Computed values

- Ag6Mo2O7IF3 (space group P3m1): r²SCAN ε∞ (r2SCAN) 4.77